Computed values

We ran DFT (PBE) on As1 C1 Mg3 (Pm3̄m) and found that its magnetic moment is 0.00 μ_B/atom.
We ran r²SCAN+rVV10 on Cs2TiO2F2 (Cm) and found that its magnetic moment is 0.00 μ_B/atom.
We ran DFT (r2SCAN) on Cu1 Li2 Pd1 (P6̄m2) and found that its magnetic moment is 0.00 μ_B/atom.
When Ca1 Li1 Sb1 (P6₃mc) is calculated with DFT (r2SCAN), the magnetic moment is 0.00 μ_B/atom.
We ran DFT (r2SCAN) on Ac2 Cs1 Cu1 Se3 Te1 (Cmcm) and found that its magnetic moment is 0.00 μ_B/atom.
We ran r²SCAN+rVV10 on Al3 Tc2 (P3̄m1) and found that its magnetic moment is 0.00 μ_B/atom.
When Ac4 Cu1 Pd11 (I4/mmm) is calculated with DFT (r2SCAN), the magnetic moment is 0.00 μ_B/atom.
When Ba15Be4O12Te7 (R-3m) is calculated with DFT (r2SCAN), the magnetic moment is 0.00 μ_B/atom.
We ran r²SCAN+rVV10 on C1 N1 Ti2 (R3̄m) and found that its magnetic moment is 0.00 μ_B/atom.
When Ba4SnS4F4 (I-42m) is calculated with DFT (PBEsol), the magnetic moment is 0.00 μ_B/atom.
When Tl8Se7 (Fm-3m) is calculated with DFT (r2SCAN), the magnetic moment is 0.00 μ_B/atom.
We ran DFT (r2SCAN) on Dy1 N2 Nb1 (P6₃/mmc) (remark: 4f moments left out) and found that its magnetic moment is 0.00 μ_B/atom.